At the r2SCAN+rVV10 level, the reaction Sr-O + HF → Sr-F + H-O of one molecule with one Sr-O bond in amorphous SrTiO3 (at one 2.54 Å bond picked for a low product, with the attacked Sr bonded to 7 O, and the leaving O to 1 Ti and 3 Sr at angles of 100°, 104° and 146° to the bond, before the molecule comes) (remark: a learned potential made the glass) shows a net Bader charge of the strontium atom under attack of 1.62 e and a Bader charge on the leaving O atom of -1.28 e.